reaction TaCp2* → Ta(cyclo[CCHCHCHCH])(Cp)* + H* on N-terminated ε-TaN(10-11); rev-vdW-DF2 (remark: this method missed its lab check; the barrier may be too low, as DFT didn't follow the whole path; the barrier may be far too high, as the path may not begin at the reactant's lowest pose); activation energy from the adsorbed reactant 0.57 eV
TiSi in Pnma, interstitial Ta; PBEsol on r²SCAN geometries (remark: not checked against measurements; it pushes an atom of Ti off its site); E_sol(Ta) vs. bulk Ta 5.40 eV
Hf in P63/mmc, In migration by the vacancy mechanism, on Hf's site, paired with a vacancy of Hf; r2SCAN meta-GGA (remark: this method missed its lab check on differences between solutes); diffusion activation energy at the equilibrium vacancy concentration 3.50 eV; activation energy for diffusion with a frozen-in vacancy concentration 0.98 eV
amorphous In-Zn oxide (In:Zn = 1:2), Zn atom (with a share of the trapped electrons; neighbours O at 1.94, 1.98 and 2.02 Å; nearest metal Zn at 2.42 Å; 2.9 Å from the defect) at an O vacancy holding one H (charge -1; as H on metal; the missing O was bonded to 3 In and 2 Zn; nearest metals In at 1.8 Å, Zn at 2.1 Å, In at 2.3 Å, In at 2.8 Å and Zn at 2.9 Å); LAK on r²SCAN geometries (remark: such values missed their lab check; a learned potential made the glass; it may ionize in a larger cell; metals trap two of the electrons, and in HSE06 such forms are almost never as stable as charge +1); nuclear quadrupole coupling constant C_Q of ⁶⁷Zn 11.6 MHz; electric field gradient asymmetry parameter 0.30